Calculated properties

According to PBEsol ΔSCF on r²SCAN+rVV10 geometries, a surface O atom (bonded to Si, and to Zr of the adsorbate; 0.2 Å below the adsorbate-free surface's top heavy atom; one of 3 alike) beside the adsorbed product of the step O-H* + (O)2Zr(NMe2)2* → (O)3Zr(NMe2)* + HNMe2 (earlier: Zr(NMe2)4 binds at O-H and loses NMe2 as HNMe2, then the grafted group loses NMe2 as HNMe2 to another O-H) on a-SiO2 functionalized with OH at 4.1 groups/nm² (coverage 0.69 per nm²) (remark: its lab check passed, but had no case like this; one small patch, and a learned potential made the glass; the surface is metastable, as it has a lower form; the product may have lower forms) has an O 1s core ionization energy (relative to the vacuum level of the surface with no adsorbate, calibrated using one experimental peak) of 536.96 eV and an O 1s core-level shift with respect to the substrate line of -1.20 eV.
At the RPBE on r²SCAN geometries level, dissolved Re in MoC in P-6m2 (rich limits set by the pure elements or spontaneous vacancies, ignoring other compounds) (remark: not checked against measurements) shows an equilibrium activation energy for diffusion by the interstitial mechanism, relative to its most stable site (Mo-rich limit) of 11.27 eV and an equilibrium activation energy for diffusion by the interstitial mechanism, relative to its most stable site (C-rich limit) of 11.63 eV.
According to LAK on r²SCAN geometries, an O atom (bonded to 3 In; 3.45 Å from the defect) at an O vacancy (charge +2; the missing O was bonded to 3 In; nearest metals In at 2.4 Å, In at 2.5 Å, Zn at 2.8 Å, In at 3.2 Å and In at 3.4 Å) in amorphous ternary oxide containing indium and zinc in a mole ratio of 2 to 1 (remark: such values missed their lab check; a learned potential made the glass) has a ¹⁷O quadrupole coupling constant (C_Q) of 4.45 MHz.
According to DFT (r2SCAN), antisite Si on the N sublattice adjacent to antisite Si on the N sublattice in β-Si3N4 in P63/m, #176 (in its lowest form at each charge) (remark: the pair may not be bound; not checked against measurements) has a lowest of the three principal elastic dipole components, charge +2, Fermi level pinned to the VBM (positive = lattice dilation) of 11.9 eV, an intermediate principal component of the defect elastic dipole in charge state +2, Fermi energy at the valence-band maximum, positive for a defect that expands the host of 69.4 eV and an elastic dipole tensor, max. principal value (q = +2, E_F at VBM, > 0 for expansion) of 69.4 eV.
At the DFT (LDA) level, rock salt ZnS with Mg on 25% of the cation sites (stress-free, one quasi-random Zn36Mg12S48 cell) (remark: not checked against measurements) shows a lattice parameter a of 5.015 Å.
At the r²SCAN+rVV10 level, hydroxylated α-Al2O3(1-102), with 4.1 terminal OH and 4.1 bridging OH per nm², after replacing 5.8 OH per nm² by Br (1.22 nm² cell) (remark: a rebuilt layer, which a real surface needn't reach; from a provisional projection; the starting surface has a lower form) shows a mean ICOHP in the starting surface of the aluminum–oxygen back bonds that remain intact, surface Al subsequently bonded to 1 added Br of -4.71 eV and a mean ICOHP of the intact Al–O back bonds after modification, for surface Al bonded to 1 added Br of -4.38 eV.
At the LAK on r²SCAN geometries level, an O atom (bonded to 2 Ga and 1 Zn; 3.12 Å from the defect) at an O vacancy holding one H (charge +1; as H on metal; the missing O was bonded to 3 Ga; nearest metals Ga at 1.8 Å, Ga at 1.9 Å, Ga at 2.8 Å, Ga at 3.5 Å and Ga at 3.7 Å) in amorphous ternary oxide containing gallium and zinc in a mole ratio of 2 to 1 (remark: such values missed their lab check; a learned potential made the glass; includes a lasting rearrangement of the glass) shows a ¹⁷O quadrupole coupling constant (C_Q) of 5.62 MHz.
According to r²SCAN on HSE06 geometries, an O-on-P substitution adjacent to a vacant Ga site in zinc-blende GaP (charge 0, spin 1, about C3v symmetry, nucleus: P with 4 Ga at 2.36 to 2.39 Å, 3.93 Å from the atom with the most spin, mean of 6 alike) has a ∫(ρ↑ − ρ↓) dV over the atom's Voronoi cell of 0.041 electrons.